Crystal, System, Theory, Remark, Greatest recoil energy of any of the slab's Si atoms [eV], Greatest recoil energy of any of the slab's O atoms [eV], Greatest recoil energy of any of the slab's Cl atoms [eV], Greatest recoil energy of any of the slab's H atoms [eV]
"α-cristobalite SiO2(101) with 4.9 single silanols per nm², after adding 2.5 HCl per nm²", "one impact of a neutral 25 eV Ar atom, incident along the normal, on a line that passes 1.64 Å from O 0.3 Å below the top and 1.97 Å from H at the top, slab at 0 K", r2SCAN molecular dynamics, "the total energy wasn't well conserved; one trajectory, not a mean", 1.56, 4.80, 1.02, 0.35